Computed values

With r2SCAN-D4/SMD//B3LYP-D4, we obtain for aqueous Si-N acid hydrolysis of SiF3-NHSi(OH)3 (SiN cluster model) with H3O⁺ (3 additional explicit H₂O, etchant at 1 mol L⁻¹, associative reaction path) (remark: this method missed its lab check; the change with temperature is unreliable; ωB97M-V's Si-N barriers are far below those from measured etch rates) a log10 of the Eyring rate constant per bond (s⁻¹) at 80 °C and 1 M etchant of 3.6 and a log10 of the Eyring rate constant per bond (s⁻¹) at 160 °C and 1 M etchant of 3.3.

With rev-vdW-DF2, we obtain for the AlH(acac) adsorbate on Pt(111) (acac: acetylacetonate) (remark: this method missed its lab check; a pose with a barely broken bond is lower; some starts fell apart, so it may be short-lived) a formation energy (reference phases: Al(s), CH4(g), H2O(g), H2(g)) of 1.60 eV.

Calculations on the vacancy-C pair (VN–CB) in hexagonal BN (at the measured lattice, charge +1, spin 1/2, about C2v symmetry, nucleus: B with 3 N at 1.42 to 1.44 Å, 4.59 Å from the atom with the most spin) with PBEsol on HSE06 geometries yield an isotropic ¹¹B hyperfine coupling constant of 8.81 MHz, a b(¹¹B) (A∥ = a + 2b) of 0.97 MHz, a ¹¹B quadrupolar coupling constant C_Q of 3.64 MHz and a Voronoi atomic spin population ρ of 0.002 electrons.

Calculations on a polar o-phase (Pca21) Hf0.5Zr0.5O2 (111) layer between two grounded Ir (111) contacts (6 cation planes thick, ordered alloy, fcc Ir strained to fit the film, abrupt single-domain model, polarization counted from cubic fluorite, polarized from bottom to top, with one O vacancy in the outermost layer at the bottom interface, one per 45 Å², neutral cell, planes counted from the interface that the polarization points away from) with r2SCAN+rVV10 (remark: not checked against measurements) yield a layer-averaged cation Bader charge (cation layer 1) of 2.55 e, a layer-averaged cation Bader charge (cation layer 2) of 2.67 e, a layer-averaged cation Bader charge (cation layer 3) of 2.67 e, a layer-averaged cation Bader charge (cation layer 4) of 2.67 e, a layer-averaged cation Bader charge (cation layer 5) of 2.67 e and a layer-averaged cation Bader charge (cation layer 6) of 2.55 e.

With r2SCAN on r2SCAN+rVV10 geometries, we obtain for a C atom (in C8H20N2OTa; bonded to 3 H and C; C-C 1.53 Å; one of 3 alike) of the adsorbed product of the step O-Ta(NtBu)(NEt2)2* + H2O → O-Ta(NtBu)(NEt2)(OH)* + HNEt2 (earlier: Ta(NtBu)(NEt2)3 binds at O-H and loses NEt2 as HNEt2) on hydroxylated monoclinic HfO2(-111), with 2.3 terminal OH and 2.3 bridging OH per nm² (coverage 0.76 per nm²) (remark: the product may have lower forms) a C Bader charge (ground state) of 0.01 e, a Bader charge of C with the core hole (hole charge included) of -1.09 e, an extra electrons in the adsorbate's Bader volumes with the core hole relative to the ground state (overestimate of charge transfer) of 0.16 and a full span of initial-state C 1s XPS shifts within the set of like atoms (highest − lowest) of 0.13 eV.

With r²SCAN, we obtain for diffusion of the interstitial F along the Σ9 (221)[1-10] symmetric tilt grain boundary in CsCl-type NiAl (remark: not checked against measurements) an energy change on moving the defect from bulk NiAl to the boundary (negative if energetically favourable) of -2.26 eV.

With rev-vdW-DF2, we obtain for the band of the skeletal bend at C bonded to O, Ru and W (mixed with the skeletal bend at C bonded to O and W; skeletal bend at W bonded to four C and four Ru; the higher in wavenumber of 2 such; one mode per cell) at the reacting site after the step W(CO)5* → W(CO)4* + CO* (earlier: W(CO)6 dissociates at its bond to CO) on clean Ru(0001) (A_cell = 1.0 nm²) (remark: not checked against measurements; the product may have lower forms) an IR band intensity per simulation cell (electric field along the surface normal) of 0.1 km/mol.

With HSE, we obtain for the vacancy-Ga pair (VAl–GaAl) in sapphire (Al2O3) (charge 0, spin 3/2, about C1 symmetry, nucleus: Ga with 6 O at 1.87 to 2.06 Å, part of the defect, 2.03 Å from the atom with the most spin) (remark: a state with opposed spins is lower; the ground state is unsure; the isotropic part lacks core polarization) an isotropic hf interaction constant a of ⁶⁹Ga of -29.9 MHz and a dipolar hyperfine coupling T(⁶⁹Ga) (A∥ = A_iso + 2T) of 0.84 MHz.

Calculations on 3.7 H/nm² adsorbed on the initially bare 4H-SiC (11-20) surface (A = 1.07 nm² per surface cell) with r2SCAN+rVV10 yield a n_bb,broken per simulation cell of 0.

With r²SCAN, we obtain for Cr interstitial migration in Ti3SiC2 (P6_3/mmc, No. 194) (remark: not checked against measurements) a migration energy in the (001) plane of 0.64 eV, an upper limit on the migration energy for diffusion in all three dimensions of 6.16 eV and a transition-state solution energy of Cr, highest saddle, vs. elemental bulk Cr of 2.66 eV.

With HSE, we obtain for a Ga-on-P antisite (GaP) in zinc blende GaP (F-43m, No. 216) (total spin moment of 3 μB in the +1 charge state and 2 μB in the 0 charge state) (remark: the spin is unsure; from an extrapolated curve; such barriers missed their lab check, and real ones can be far lower) an E_b,n (classical, CC diagram, q = +1 before capture) of 1.33 eV.

Calculations on the reaction Rh(EtCp)(chd)* → Rh(chd)* + (EtCp)* on Rh(111) precovered with 10.2 H per nm² (1.57 nm² cell, chd: 1,3-cyclohexadiene) with rev-vdW-DF2 (remark: this method missed its lab check on clean surfaces' barriers; DFT didn't follow the whole path; the saddle is mainly another motion than the bond's breaking) yield an activation energy from the adsorbed reactant of 0.54 eV.